When BePd₃ (Cmcm, no. 63) is calculated with r²SCAN + SOC (remark: not checked against measurements), the electron-phonon coupling strength λ is 0.144, the transport electron-phonon coupling constant λtr along a is 0.131, the b-axis transport EPC constant is 0.139, the transport electron-phonon coupling constant λtr along c is 0.153 and the logarithmic mean phonon energy, ω_log is 14.2 meV.